Calculated properties

| Compound | Symmetry | System | Theory | Remark | Mean transverse strain [%] |
|---|---|---|---|---|---|
| Ag2Sn3 | P-3m1, trigonal | -2% [11-20] uniaxial strain | PBE | - | 0.886 |
| MoN3W2 | P-6m2, hexagonal | -3% [1-100] uniaxial strain | PBEsol | - | 0.752 |
| ClLaTe | P4/nmm, tetragonal | -3.6% [110] uniaxial strain | r²SCAN | - | 0.863 |
| IrMn3 | P63/mmc, hexagonal | +1.5% [1-100] uniaxial strain | PBE | - | -0.406 |
| C3Ge3Si8Sn2 | P3m1, trigonal | -1% [0001] uniaxial strain | PBE | - | 0.261 |
| Fe5Co2PdNi2 | P4/mmm | -1.5% uniaxial strain along [001] | PBE | - | 0.588 |
| ordered PbS0.5Se0.5 | R-3m, rhombohedral | +4.5% [0001] uniaxial strain | PBE | - | -1.427 |
| Co3IrSi4 | R3, rhombohedral | +2% [0001] uniaxial strain | PBE | - | -0.607 |
| Zn4S2SeTe | P3m1 | +4.5% uniaxial strain along [0001] | PBEsol | - | -1.037 |
| A-type gadolinium oxide | - | -1% [11-20] uniaxial strain | PBEsol | - | 0.456 |
| ordered In0.5Ga0.5S | P-6m2, hexagonal | -2.4% [0001] uniaxial strain | PBE+D3(BJ) | - | 0.302 |
| β-tin nitride | - | -1.5% [0001] uniaxial strain | PBE | - | 0.398 |
| beta-SrSi2 | I41/amd | +2.4% uniaxial strain along [001] | r²SCAN | - | -0.549 |
| ordered W0.4Mo0.6N | P-6m2, hexagonal | +1.6% [0001] uniaxial strain | PBE | - | -0.435 |
| ScSi2TaO8 | I-4m2 | +1% uniaxial strain along [001] | PBE | - | -0.325 |
| O6Pb2SnZr | R3m, rhombohedral | -1.5% [0001] uniaxial strain | PBE | - | 0.348 |
| C2FeLiO6 | R32, rhombohedral | +0.75% [0001] uniaxial strain | PBE | - | -0.064 |
| CrHf3Mo2N6 | P3m1, trigonal | -2% [11-20] uniaxial strain | PBEsol | not the ground state | 0.424 |
| hcp Co | P63/mmc | -1% uniaxial strain along [0001] | PBEsol | - | 0.225 |
| Al7As6P | R3m, rhombohedral | +1.2% [0001] uniaxial strain | PBE | - | -0.227 |
| ordered AlSe0.75S0.25 | P3m1, trigonal | -0.5% [11-20] uniaxial strain | PBE+D3(BJ) | - | 0.111 |
| zirconium silicate | I41/amd, tetragonal | -1.5% [110] uniaxial strain | PBE | - | 0.537 |
| YSc2In2N5 | R3m | +1.5% uniaxial strain along [1-100] | PBE | - | -0.319 |
| MgZnO2 | R-3m | +4.5% uniaxial strain along [0001] | PBE | - | -0.873 |
| GeO8SiZr2 | I-4, tetragonal | -1.2% [001] uniaxial strain | PBEsol | - | 0.297 |
| HfO8TiZr2 | I-4, tetragonal | +1% [001] uniaxial strain | PBEsol | - | -0.162 |
| AlHfN3Ti3 | P-3m1, trigonal | -0.5% [0001] uniaxial strain | LDA | - | 0.105 |
| ClNi3PY2 | R3m, rhombohedral | +1% [0001] uniaxial strain | PBE | - | -0.374 |
| AlC2Ta3 MAX phase | - | -1.5% [0001] uniaxial strain | r²SCAN | - | 0.354 |
| AgAl6AuLa2 | P4mm, tetragonal | +1% [010] uniaxial strain | PBEsol | - | -0.255 |
| W2MoReS8 | P3m1 | -2.4% uniaxial strain along [11-20] | PBE+D3(BJ) | - | 0.418 |
| Ga4Te2SeS | P3m1 | -0.8% uniaxial strain along [11-20] | PBE+D3(BJ) | - | 0.203 |